Simulation summary

Ga7P6As (Imm2), +2% uniaxial strain along [100] / GFN1-xTB (tight binding) / strain energy per atom: 2.684 meV per atom / σ (uniaxial, tension positive): 1.868 GPa
MgS (magnesium sulfide) (P6₃mc, #186), -1.5% strain applied along the [11̄00] axis / PBEsol+D3 / strain energy per atom: 0.795 meV per atom / σ (uniaxial, tension positive): -0.704 GPa
Ti3VSi4 (Pmmm), +2.4% uniaxial strain along [100], other dimensions held / DFT (PBEsol) (remark: doubtful) / strain energy per atom: 5.709 meV per atom
Pb₂HfZrO₆ (I4mm, #107), +2% biaxial strain in (110), no Poisson relaxation / r2SCAN meta-GGA / strain energy per atom: 10.39 meV per atom / average in-plane stress (tensile positive): 5.746 GPa